Computed values

Task: estimate the TASK result for rhombohedral Ni2Se3 [R-3c].
Answer: DOS within ~0.4 eV of E_F 0.555 states/eV per atom

Task: estimate the optB88-vdW result for rhombohedral Al2AsSb(010) [R-3m] (slab thickness = 9.5 Å) (remark: doubtful: it includes the strain energy of another functional's geometry).
Answer: γ_surf 0.71 J/m2

Q: What does PBEsol give for monoclinic Pb3SSeTe(110) [P21/m] (slab thickness = 7.7 Å)?
A: The γ_surf is 0.28 J/m2.

Task: estimate the HSE06 result for orthorhombic InGa2As2Sb(100) [Imm2] (slab thickness = 8.4 Å).
Answer: calculated minimum direct band gap 1.616 eV

Task: estimate the PBEsol result for a neutral vacant Cd site (Va_Cd) (site 2 of 3) in tetragonal MgCd6ZnSe8 [P-42m] (supercell size: 32 atoms) (remark: doubtful: the moment doesn't fit the electron count, so bands are partly filled on this k-mesh).
Answer: net spin magnetic moment per cell 0.557 μB and maximum local spin moment 0.064 μB

Task: estimate the r2SCAN result for orthorhombic SrSn5(010) [Immm] (slab thickness = 10.4 Å).
Answer: calculated band gap E_g 0.00 eV

Task: estimate the GAM result for monoclinic Rb2VSe5(001) [C2] (slab thickness = 14.8 Å) (remark: not the ground state).
Answer: workfunction 3.85 eV

Task: estimate the HSE06 result for cubic nickel orthogermanate [Fd-3m].
Answer: calculated largest E_g near the Fermi energy 3.789 eV, calculated E_gap (HOMO-LUMO) 3.789 eV and maximum local spin moment 1.711 μB
In the lab, Ni2GeO4 (Fd-3m) shows an ordered moment of 2.2 μB (spinel, for Ni, neutron diffraction).

Task: estimate the DD-RSH-CAM result for Rh substituting for Mg in zinc-blende MgSe [F-43m] (12.5% Rh).
Answer: calculated largest E_g near the Fermi energy 3.140 eV, calculated E_gap (HOMO-LUMO) 3.140 eV, net spin magnetic moment per cell 3 μB and maximum local spin moment 2.186 μB
Experimentally, undoped MgSe (zinc blende, F-43m) has a band gap of 4.05 eV (300 K).

Task: estimate the LDA result for orthorhombic LaO2(010) [Amm2] (slab thickness = 3.7 Å).
Answer: electron affinity (EA) 1.44 eV

Task: estimate the HISS result for monoclinic CuBiO3(001) [P21/c] (slab thickness = 4.2 Å).
Answer: electron affinity (EA) 4.52 eV

Task: estimate the HSE06 result for GaVO4 [C2/m].
Answer: E_form -2.17 eV per atom

Task: estimate the HSE06 result for monoclinic KInGe2O6 [C2/c].
Answer: calculated band gap E_g 4.36 eV

Task: estimate the r2SCAN result for a neutral vacant Ag site (Va_Ag) in orthorhombic Ti3AgCu4 [Pmm2] (supercell size: 32 atoms).
Answer: avg. 1NN radial relaxation around the defect (+ outward, − inward) -0.051 Å and max. displacement of host atoms 0.170 Å

Q: What does r2SCAN give for Li substituting for Ga in Cu6ZnGa [P-6m2] (1 in 6)?
A: The DOS within ~0.4 eV of E_F is 0.283 states/eV per atom.

Task: estimate the MS-PBEl result for A15 Nb3Ga.
Answer: calculated band gap E_g 0.00 eV
Measurements on it find a band gap of 0 eV (A15, a metal, no gap).

Q: What does r2SCAN give for a neutral Al interstitial in Ga4Al2PAs5 [P1] (24-atom cell)?
A: The max. displacement of host atoms is 2.457 Å.

Task: estimate the HSE06 result for monoclinic CaLaAgSe3 [P21/m].
Answer: minimum atomic pair distance r_min 2.656 Å

Task: estimate the PBEsol result for a neutral vacant N site (Va_N) (site 1 of 4) in orthorhombic Sc2InN3 [Pmmm] (24-atom cell, chemical potentials of the pure elements).
Answer: ΔE_f 2.57 eV

Task: estimate the r2SCAN+rVV10 result for scheelite lutetium(III) phosphate(001) (slab thickness = 8.2 Å).
Answer: γ_surf 1.11 J/m2

Task: estimate the LDA result for Be2Ge2PAs3 [C2].
Answer: directionally averaged hole effective mass (harmonic mean) 0.190 m0

Task: estimate the LAK result for a Zr dopant on an Al site (Zr_Al) in γ-titanium monoaluminide (1 out of 16).
Answer: DOS within ~0.4 eV of E_F 0.823 states/eV per atom

Q: What does HSE06 give for a vanadium dopant on a Hf site (6-fold site) in monoclinic Hf3Co4Ge2Si2 [C2/m] (1 out of 9)?
A: The substitution energy is 1.69 eV.

Q: What does PBEsol give for monoclinic TlInF3(110) [C2/m] (slab thickness = 8.4 Å)?
A: The electron affinity (EA) is 3.47 eV.

Q: What does r2SCAN give for orthorhombic ScZr7 [Immm]?
A: The cell length a is 3.170 Å, the b is 9.914 Å and the unit-cell parameter c is 11.97 Å.

Task: estimate the DD-r2SCANH result for a Bi dopant on a Sn site (Bi_Sn) in cubic Zr3SnO8 [P-43m] (1 out of 4).
Answer: calculated largest E_g near the Fermi energy 2.365 eV, calculated E_gap (HOMO-LUMO) 1.981 eV, net spin magnetic moment per cell 1 μB and maximum local spin moment 0.169 μB

Task: estimate the HSE06 result for tetragonal Zr2NbCN2(001) [I4/mmm] (slab thickness = 13.7 Å).
Answer: calculated band gap E_g 0.00 eV

Task: estimate the PBEsol result for a Ca dopant on a Zr site (Ca_Zr) in WC-type zirconium monotelluride (25% Ca substitution).
Answer: DOS within ~0.4 eV of E_F 0.696 states/eV per atom

Q: What does TPSS give for a Sb dopant on a Mo site (Sb_Mo) in wolframite-type magnesium molybdate (1 out of 4)?
A: The net spin magnetic moment per cell is 1 μB and the maximum local spin moment is 0.262 μB.

Q: What does PBEsol give for hexagonal Mg2IrAl3(10-10) [P63/mmc] (slab thickness = 13.6 Å)?
A: The workfunction is 3.82 eV.

Task: estimate the HSE12s result for tetragonal zirconium monosulfide [P4/nmm].
Answer: DOS within ~0.4 eV of E_F 0.505 states/eV per atom

Q: What does r2SCAN give for cubic LiSr4Bi3O12 [Im-3m]?
A: The E_form is -1.96 eV per atom.